Calculated properties

At the DFT (PBE) level, zinc-blende MgO shows a ρ_calc of 2.737 g/cm3, an average nearest-neighbor distance ⟨dNN⟩ of 1.995 Å, a lattice parameter along the a axis of 4.607 Å and a d_min(Mg–any atom) of 1.995 Å. Experiment gives MgO (Fm-3m) a density of 3.58 g/cm³ (Irtran 5).

At the SevenNet-0 (machine-learned potential) level, MoWN2 [P3m1, no. 156] (+1.5% biaxial strain in the (11-20) plane, other dimensions held) shows an E(ε) − E(0) of 11.30 meV/atom and an average of the two in-plane principal stresses (tension taken as positive) of 9.688 GPa.

According to DFT (PBE), NaRbH2O2 [Pm, no. 6] (+2% biaxial strain in the (001) plane) has an E(ε) − E(0) of 1.569 meV/atom and an average of the two in-plane principal stresses (tension taken as positive) of 0.702 GPa.

At the r2SCAN meta-GGA level, a 2D sheet of ZrSe2 shows a valence band maximum below the vacuum level of 6.01 eV.

According to DFT (PBEsol), TaP [P-62m, no. 189] has a ρ_calc of 10.05 g/cm3, an average nearest-neighbor distance ⟨dNN⟩ of 2.416 Å, a lattice parameter along the a axis of 6.141 Å, a lattice parameter c of 3.215 Å and a ⟨dNN⟩ (P site, 5-fold coordination) of 2.469 Å. As measured, TaP (tetragonal, I41md) has a density of 11.15 g/cm³ (theoretical density).

At the DFT (PBE) level, diamond cubic Si shows a G_VRH of 61.53 GPa, a Young's modulus (Voigt–Reuss–Hill average) of 149.6 GPa, a C11 of 149.7 GPa, a C44 of 74.19 GPa and a vt (polycrystal) of 5.237 km s⁻¹. Measurements on Si (Fd-3m) find a shear modulus of 66.5 GPa, a Young's modulus of 165 GPa (single crystal, whisker), a C11 of 165 GPa (293 K), a C44 of 79.6 GPa (cubic, single crystal, 298 K) and a transverse speed of sound of 5.344 km/s (cubic, 0 K).

At the PET-OMat-S (machine-learned potential) level, HgNa4As2 [R-3m, no. 166] shows an atomic volume of 29.0 Å³/atom.

At the DFT (PBE) level, Co2ZrSi2 [I4/mmm] (-1% biaxial strain in the (001) plane) shows an electronic DOS in a window of about ±0.2 eV centered on the Fermi energy of 0.489 states/eV per atom, an E(ε) − E(0) of 3.008 meV/atom and an average of the two in-plane principal stresses (tension taken as positive) of -3.583 GPa.

At the GFN1-xTB (tight binding) level, MoWS2Se2 [Pm, no. 6] (+3% biaxial strain in the (001) plane, other dimensions held) (remark: doubtful: it relaxed to a cell whose proportions differ from the given one's by over 8%) shows an E(ε) − E(0) of 18.99 meV/atom and an average of the two in-plane principal stresses (tension taken as positive) of 5.248 GPa.

At the DFT (PBEsol) level, InGaO3 [Cm] (+3.6% biaxial strain in the (001) plane) (remark: doubtful) shows a reciprocal of the direction-averaged inverse hole effective mass of 0.601 m_0.

According to rev-vdW-DF2, BaCdAsF [P4/nmm] has an electron band mass of 0.23 m_0.

At the DFT (PBEsol) level, Fe [I4/mmm, no. 139] (-3.6% biaxial strain in the (110) plane, other dimensions held) shows a magnetization M of 0.00 μ_B/atom. As measured, Fe (bct, I4/mmm) has a saturation moment per atom of 2.2 μB (40 K, 0.8 nm film on MgO(001), Au capped, polarised neutron reflection).

According to DFT (PBEsol), cubic CoKF3 has a ρ_calc of 3.958 g/cm3, an average nearest-neighbor distance ⟨dNN⟩ of 2.177 Å, a lattice parameter along the a axis of 4.021 Å and a ⟨dNN⟩ (Co site, 6-fold coordination) of 2.011 Å. Experimentally, CoKF3 (Pm-3m) has a density of 3.82 g/cm³ (perovskite) and a = 4.08 Å (E2_1 (perovskite type)).

At the LDA (VWN) level, GeCdS2 [P4/mmm, no. 123] shows a calculated bandgap energy of 0.00 eV.

According to PET-MAD-S 1.6 (machine-learned potential), ScAuGa [P63mc] (remark: without LO-TO splitting) has a highest optical phonon frequency at Γ of 236 cm⁻¹.

At the MEAM (force field) level, Co3Pd [R-3m, no. 166] (-2.25% biaxial strain in the (0001) plane, other dimensions held) shows an E(ε) − E(0) of 20.55 meV/atom and an average of the two in-plane principal stresses (tension taken as positive) of -12.87 GPa.